PdPt4 in C2/m by EAM (force field) => arithmetic mean of the Voigt and Reuss shear moduli 64.04 GPa, Young's modulus (Voigt–Reuss–Hill average) 178.6 GPa, ν_VRH 0.395, polycrystalline longitudinal sound velocity 4.321 km/s, transverse acoustic velocity vT in polycrystalline form 1.802 km/s, elastic Debye temperature θD 246.4 K
Mg2SnSiN4 in I-42m by optB88-vdW => calculated lowest direct band-gap energy E_dir 1.991 eV
ZrTa2Fe3 in P4/mmm, ε_biax = +1.2% in the (001) plane by SCAN => DOS within ~0.2 eV of EF 0.595 states/eV per atom, spin polarisation near the Fermi level 53.78 %, largest single-site spin moment (m_max) 1.331 μ_B
GaSb2Se in R3m by r2SCAN (remark: doubtful: it relaxed to a cell whose proportions differ from the given one's by over 8%) => V/N 28 Å³/atom
Cr2AlC MAX phase in P63/mmc by HSE06 => ΔHf 0.3 eV per atom
LiSc2NbO6 in R3 by PBEsol (remark: doubtful) => average electron effective mass 2.43 m₀
WMoS4 in Cmm2 by rev-vdW-DF2 => ΔHf -1.0 eV per atom
Ca2YO3 in P-3m1 by HSE06 => elastic tensor component C33 242.0 GPa, elastic tensor component C44 92.83 GPa, ν_VRH 0.224, polycrystalline longitudinal sound velocity 7.502 km/s, transverse acoustic velocity vT in polycrystalline form 4.477 km/s, elastic Debye temperature θD 616.6 K